Simulation summary

With MACE-MPA-0 (machine-learned potential), we obtain for NbSi3C2Ge2 (#156) a shear modulus (Hill average) of 39.96 GPa, a Young's modulus (Hill average) of 108.8 GPa, an elastic constant C11 of 205.1 GPa, an elastic constant C12 of 101.2 GPa, an elastic constant C13 of 83.13 GPa and an elastic constant C33 of 225.1 GPa.
With MACE-MPA-0 (machine-learned potential), we obtain for NbNiSi (#216) a shear modulus (Hill average) of 70.17 GPa, a Young's modulus (Hill average) of 185.9 GPa, an elastic constant C11 of 269.1 GPa, an elastic constant C12 of 130.1 GPa, an elastic constant C44 of 70.60 GPa and a Poisson's ratio (Hill average) of 0.324.
Calculations on Al7As6Sb (#119) with PET-OMAD-S (machine-learned potential) yield a shear modulus (Hill average) of 34.48 GPa, a Young's modulus (Hill average) of 87.68 GPa, an elastic constant C11 of 114.9 GPa, an elastic constant C12 of 27.57 GPa, an elastic constant C13 of 48.82 GPa and an elastic constant C33 of 95.23 GPa.
Calculations on HfTiSi4N8 (#6) with PET-OMAD-S (machine-learned potential) yield a shear modulus (Hill average) of 72.27 GPa, a Young's modulus (Hill average) of 189.9 GPa, a Poisson's ratio (Hill average) of 0.314, a longitudinal speed of sound in a polycrystal of 7.676 km/s, a transverse speed of sound in a polycrystal of 3.996 km/s and an elastic Debye temperature of 584.5 K.
Measurements on Bi2O2Se (I4/mmm) find a Young's modulus of 59.9 GPa. Calculations on Bi2O2Se (#139) with PBEsol yield a shear modulus (Hill average) of 34.44 GPa, a Young's modulus (Hill average) of 91.35 GPa, an elastic constant C11 of 164.9 GPa, an elastic constant C12 of 78.51 GPa and an elastic constant C13 of 47.79 GPa.
Calculations on Mn7Co (Im-3m) with PET-OMat-S (machine-learned potential) yield a shear modulus (Hill average) of 33.78 GPa, a Young's modulus (Hill average) of 93.20 GPa, an elastic constant C11 of 129.9 GPa, an elastic constant C12 of 128.5 GPa, an elastic constant C44 of 109.3 GPa and a Poisson's ratio (Hill average) of 0.380.
Calculations on BaSrHfTiO6 (#123) with PBEsol yield a shear modulus (Hill average) of 108.4 GPa, a Young's modulus (Hill average) of 269.6 GPa, a highest zone-centre vibration of the computed cell of 856.3 cm⁻¹ and an energy relative to the P42/mmc order of -4.353 meV/atom.
As measured, SrZrO3 (perovskite, Pnma) has a Young's modulus of 170 GPa. With PBE, we obtain for cubic perovskite SrZrO3 a shear modulus (Hill average) of 89.78 GPa, a Young's modulus (Hill average) of 225.4 GPa, an elastic constant C11 of 313.2 GPa, an elastic constant C12 of 73.44 GPa and an elastic constant C44 of 73.88 GPa.
With PBE, we obtain for In3GaAlSb5 (#8) (remark: doubtful) a shear modulus (Hill average) of 20.72 GPa, a Young's modulus (Hill average) of 53.10 GPa, a Poisson's ratio (Hill average) of 0.281, a Vickers hardness (empirical estimate) of 3.129 GPa, a longitudinal speed of sound in a polycrystal of 3.633 km/s and a transverse speed of sound in a polycrystal of 2.005 km/s.
Calculations on SnGe2SiO8 (Immm) with MACE-MPA-0 (machine-learned potential) yield a shear modulus (Hill average) of 127.6 GPa, a Young's modulus (Hill average) of 318.6 GPa, a highest zone-centre vibration of the computed cell of 818.8 cm⁻¹ and an energy relative to the Cmmm order of 12.68 meV/atom.
Calculations on ZrGeTe (#129) with LDA yield a shear modulus (Hill average) of 56.73 GPa, a Young's modulus (Hill average) of 142.8 GPa, an elastic constant C11 of 176.1 GPa, an elastic constant C12 of 68.04 GPa, an elastic constant C13 of 82.66 GPa and an elastic constant C33 of 101.3 GPa.
With SevenNet-0 (machine-learned potential), we obtain for Sc2GaAl2P5 (#44) a shear modulus (Hill average) of 16.89 GPa, a Young's modulus (Hill average) of 47.07 GPa, a Poisson's ratio (Hill average) of 0.393, a longitudinal speed of sound in a polycrystal of 5.996 km/s, a transverse speed of sound in a polycrystal of 2.515 km/s and an elastic Debye temperature of 298.2 K.